Y2Ni6B [Fm-3m], (111) surface, 17.8 Å film / LDA (remark: doubtful: the average over energy may be far from the value at the Fermi level itself, and can even change the other way) / DOS near E<sub>F</sub> (about ±0.2 eV): 0.556 states/eV per atom